formula; symmetry; case; theory; remark; result
Si; P63/mmc; Pb on Si's site at the I3 (T2) stacking fault on (0001), charge 0; HSE06 on r²SCAN geometries (VASP); not checked against measurements; segregation energy (on the site nearest the fault plane, negative if bound) 0.004 eV
one gold atom on free-standing monolayer 1H-TaS2 with one tantalum vacancy; -; -; RPBE on rev-vdW-DF2 geometries; the same calculation in r2SCAN+rVV10 missed its lab check; "binding energy (at its deepest site, against the free atom, positive if bound) 3.68 eV; energy relative to the free atom (at the transition state for passing through) -2.24 eV; energy relative to an adatom on the pristine sheet (at its deepest site) -2.75 eV; energy relative to an adatom on the pristine sheet (at the transition state for passing through) -1.31 eV"
polar orthorhombic ZrO2 with Ce substituting for 6.25% of the cations; -; epitaxially strained to the (001) plane of the polar phase at +1% biaxial strain, in its own lowest-energy orientation, single Zr30Ce2O64 SQS; r²SCAN+rVV10; -; "mean Bader charge of Ce 2.41 e; mean Bader charge of Zr 2.69 e; mean Bader charge of O -1.34 e"
an isolated pair of neutral Tc and Pb atoms; -; lowest electronic state found, relative to the separate atoms; scalar-relativistic PBE0; "not checked against measurements; lacks spin-orbit coupling, which matters here"; "interaction energy (1.8 Å apart) 9.248 eV; interaction energy (2 Å apart) 2.126 eV; interaction energy (2.2 Å apart) -1.014 eV; interaction energy (2.4 Å apart) -2.185 eV"
clean (0001) facet of Ru; -; "reaction [S]* + HfCl4 → Cl* + [S]HfCl3* at a full inhibitor layer of benzenethiol (bound by PhSH → C6H5* + S* + ½ H2; 1.9 per nm²), supercell area 1.57 nm², p_gas = 10 Pa"; transition-state theory on optB88-vdW//r²SCAN+rVV10; "not checked against measurements; an unconfirmed saddle; with estimated vibrations"; log10 of the rate constant of the reaction from the adsorbed state in s⁻¹ (250 °C) 9.1
monoclinic ZrO2; P21/c; interstitial Zr, charge +3, spin 1/2, about C1 symmetry; HSE06 hybrid DFT; -; "net spin on all the O atoms 0.23 electrons; net spin on all the Zr atoms 0.77 electrons"
amorphous In-Ga-Zn-O (In:Ga:Zn = 3:1:1); -; "O vacancy (charge +1; the missing O was bonded to 1 In and 3 Zn; nearest metals In at 2.1 Å, Zn at 2.2 Å, Zn at 2.5 Å, Zn at 2.7 Å and Zn at 3.3 Å)"; LAK on r²SCAN geometries; "not checked against measurements; a learned potential made the glass; it may ionize in a larger cell; this form is never the stable one in HSE06"; "standard deviation of the whole ESR pattern from In, Ga and H hyperfine splittings 418.9 mT; standard deviation of the whole ESR pattern from In, Ga and H hyperfine splittings (without the nucleus that adds most) 38.9 mT; participation ratio of the spin (as a share of a cell of about 170 atoms) 0.059"
reaction of HF with Si(OSiH3)3–OSiH3 (model compound for SiO2) that cleaves the Si–O linkage in aqueous solution; -; plus 3 explicit H2O, etchant conc. 1 M, proceeding associatively; ωB97M-V/C-PCM//B3LYP-D4; "this method missed its lab check; in ωB97M-V/SMD it lies below a neighboring minimum, so is no barrier from that side"; "Gibbs energy of the second transition state relative to the separated reactants (H transfer, 25 °C) 60.8 kJ/mol; Gibbs energy of the third transition state relative to the separated reactants (Si-O breaks, 25 °C) 52.4 kJ/mol"
Ga-Zn-O in the amorphous phase (Ga:Zn at. ratio 5:1); -; "Ga atom (neighbours O at 1.80, 1.85 and 1.89 Å; nearest metal Ga at 2.59 Å; 1.95 Å from the defect) with the most spin in its sphere at an O vacancy holding one H (charge 0; as H on metal; the missing O was bonded to 3 Ga; nearest metals Ga at 1.9 Å, Ga at 1.9 Å, Ga at 2.0 Å, Ga at 3.6 Å and Zn at 3.7 Å)"; HSE06 on r²SCAN geometries; "a learned potential made the glass; this form is never the stable one in HSE06"; "net s spin on the atom (in its PAW sphere) 0.067 electrons; net p spin on the atom (in its PAW sphere) 0.087 electrons; net d spin on the atom (in its PAW sphere) 0.015 electrons"
hydrolytic Si–F bond cleavage by aqueous acid (H3O⁺) in the Si(SiH3)3–F cluster model of halogen-etched Si; -; 1 further explicit water, etchant at 1 mol/L, direct path with no adduct; ωB97M-V/SMD//B3LYP-D4; "this method missed its lab check; rough, as its top isn't a saddle; with so few waters the separated reactants lie too high, so the etchant seems too reactive"; "Gibbs energy barrier at 25 °C (largest rise from the reactants or any minimum reached first) 102.8 kJ/mol; log10 of the Eyring rate per bond in s⁻¹ (25 °C, 1 mol/L of etchant) -5.2; log10 of the second-order Eyring rate constant per bond in L mol⁻¹ s⁻¹ (25 °C, dilute limit) -5.2"
amorphous InGaZnO4; -; "Zn atom (bonded to 4 O and 1 H; to 5 O without the defect; 2.21 Å from the defect) at an O vacancy holding one H (charge +1; as H on metal; the missing O was bonded to 2 In and 2 Zn; nearest metals In at 2.0 Å, Zn at 2.2 Å, Zn at 2.2 Å, In at 2.6 Å and Zn at 3.2 Å)"; r2SCAN meta-GGA; "not checked against measurements; a learned potential made the glass; without the cell's charged background, about 0.2 eV higher per unit of positive charge; with the core hole its sign may differ"; "initial-state Zn 1s binding-energy shift (relative to its element's mean in the defect-free film) 0.42 eV; initial-state Zn 1s binding-energy shift (relative to the same atom without the defect) 0.54 eV"
gas-phase reaction GaCl2(SMe) → GaCl2 + SMe; -; -; a collision-limit estimate on ωB97M(2)//PBE0-D3(BJ); not checked against measurements; "log10 of an upper bound on the high-pressure rate constant in s⁻¹ (200 °C) -17.1; log10 of an upper bound on the high-pressure rate constant in s⁻¹ (300 °C) -10.8; log10 of an upper bound on the high-pressure rate constant in s⁻¹ (400 °C) -6.5"
aqueous Si–Si oxidation with HO2⁻ as the oxidant at the SiHF-Si edge unit of a Si(100) cluster model (ten-atom Si cage, dangling bonds saturated with hydrogen); -; microsolvated by 3 additional H2O, c(etchant) = 1 mol/L, oxidation in multiple steps; PBE0-D3(BJ)/SMD//B3LYP-D4; "this method missed its lab check; no saddle was found, so a constrained structure stands in for it"; Gibbs energy of the first transition state relative to the separated reactants (Si-O forms, 25 °C) 26.7 kJ/mol
β-Si3N4(0001) surface terminated with 6.0 Si-H and 6.0 NH groups per nm²; -; "reaction BuSH → SBu* + H* (by S-H scission, opening one of the surface's Si-N bonds; BuSH = butanethiol), supercell area 1.50 nm², p_gas = 10 Pa"; transition-state theory on ωB97M-V//r²SCAN+rVV10; "r2SCAN+rVV10 missed its lab check on sticking probabilities; a lower path may exist; the product can fall back, so it assumes a further step that takes 1 s; with estimated vibrations"; "log10 of the net rate per site in s⁻¹, ignoring competing reactions (150 °C) -20.9; log10 of the net rate per site in s⁻¹, ignoring competing reactions (250 °C) -19.6; log10 of the net rate per site in s⁻¹, ignoring competing reactions (350 °C) -18.7; log10 of the net rate per site in s⁻¹, ignoring competing reactions (450 °C) -18.0"
single adsorbed chlorine atom on the uncovered (100) facet of c-TaN in its distorted geometry; -; -; transition-state theory on r²SCAN+rVV10 with rev-vdW-DF2's prefactor; "this method missed its lab check on barriers; the program warned about an electronic state; the slab's magnetism may be an artefact; a soft, vacancy-free slab, unlike the real crystal"; "rate per path of hopping in the second easiest direction (25 °C) 2100 s⁻¹; rate per path of hopping in the second easiest direction (100 °C) 140000 s⁻¹; rate per path of hopping in the second easiest direction (250 °C) 1.6e+07 s⁻¹; rate per path of hopping in the second easiest direction (400 °C) 2.3e+08 s⁻¹"
orthorhombic Au5 K3 Pb1; No. 74; crystal structure from r2SCAN, cell edges a, c, b in order of increasing length; DFT (PBEsol); -; ballistic conductance per area (across the (111) plane) 0.205 ×10¹⁵ S/m²
rutile germania; No. 136; Ge-site Zr (ZrGe), charge state 0; r2SCAN meta-GGA; -; "Bader charge of O (mean over 6 atoms 2.0 Å from the defect's centre) -1.31 e; Bader charge of Ge (mean over 2 atoms 2.9 Å from the defect's centre) 2.60 e; Bader charge of O (mean over 4 atoms 3.3 Å from the defect's centre) -1.30 e; Bader charge of O (mean over 3 atoms 3.5 Å from the defect's centre) -1.29 e; Bader charge of O (mean over 2 atoms 5.2 Å from the defect's centre) -1.29 e"
nitrogen atom replacing sulfur in a free-standing 1T-ZrS2 monolayer; -; -; r²SCAN+rVV10 + spin-orbit coupling; "depends on the cell's size; one charge is never the lowest in HSE06 (negative U); such values missed their lab check"; "transition level above valence band (+1/0) -0.31 eV; transition level below conduction band (+1/0) 1.80 eV; transition level relative to the vacuum level (+1/0) -7.07 eV"
amorphous In-Ga-Zn-O (In:Ga:Zn = 10:1:1); -; "In atom (neighbours O at 2.01, 2.11, 2.11 and 2.19 Å; nearest metal In at 3.05 Å; 2.18 Å from the defect) with the most spin in its sphere at an O vacancy (charge +1; the missing O was bonded to 4 In; nearest metals In at 2.2 Å, In at 2.2 Å, In at 2.3 Å, In at 2.3 Å and In at 3.4 Å)"; HSE06 on r²SCAN geometries; "not checked against measurements; a learned potential made the glass; it may ionize in a larger cell; this method's Ga and In couplings were 30 to 70% too small in two measured radicals; the isotropic part lacks core polarization; this form is never the stable one in HSE06"; "isotropic ¹¹⁵In hyperfine coupling 1599 MHz; principal ¹¹⁵In hyperfine value (smallest in size) 1550 MHz; principal ¹¹⁵In hyperfine value (middle in size) 1552 MHz; principal ¹¹⁵In hyperfine value (largest in size) 1697 MHz"
gas-phase reaction Pb(OEt)4 → Pb(OEt)3 + OEt; -; -; a collision-limit estimate on ωB97M-V//PBE0-D3(BJ); not checked against measurements; "log10 of an upper bound on the high-pressure rate constant in s⁻¹ (200 °C) 0.0; log10 of an upper bound on the high-pressure rate constant in s⁻¹ (300 °C) 3.6; log10 of an upper bound on the high-pressure rate constant in s⁻¹ (400 °C) 6.2"
amorphous In-Ga-Zn-O (In:Ga:Zn = 1:4:1); -; O atom (bonded to 2 Ga and 1 Zn at 1.83 to 1.97 Å), defect-free, melt-quenched sample 2; LAK on r²SCAN geometries; "such values missed their lab check; a learned potential made the glass"; quadrupole coupling C_Q of ¹⁷O 5.05 MHz
gas-phase reaction WPhCl5 → WCl5 + Ph; -; -; a collision-limit estimate on ωB97M(2)//PBE0-D3(BJ); "not checked against measurements; spin-orbit coupling is treated only roughly"; "log10 of an upper bound on the high-pressure rate constant in s⁻¹ (200 °C) 2.9; log10 of an upper bound on the high-pressure rate constant in s⁻¹ (300 °C) 5.7; log10 of an upper bound on the high-pressure rate constant in s⁻¹ (400 °C) 7.7"
gas-phase reaction Ga(acac) + H2O → Ga(OH) + Hacac; -; acac: acetylacetonato; transition-state theory on ωB97M(2)//ωB97M-V; "not checked against measurements; the saddle lies below the separated products; the barrier from the reactants' complex may be much higher"; "log10 of the rate per molecule in s⁻¹ under 100 Pa of the co-reactant (200 °C) 0.5; log10 of the rate per molecule in s⁻¹ under 100 Pa of the co-reactant (300 °C) 0.8; log10 of the rate per molecule in s⁻¹ under 100 Pa of the co-reactant (400 °C) 1.1"
hydroxylated (0001) surface of α-Al2O3 with a bridging OH density of 15.3 nm⁻²; -; "reaction O-H* + (O)2AlCl* → (O)3Al* + HCl (later ligand exchange; following O-H* + AlCl3 → O-AlCl2* + HCl and then O-H* + O-AlCl2* → (O)2AlCl* + HCl; the grafted Al is bonded to two O and one OH of the surface), surface cell area 1.37 nm²"; rev-vdW-DF2//r²SCAN+rVV10; not checked against measurements; reaction energy (to the separated products) 2.00 eV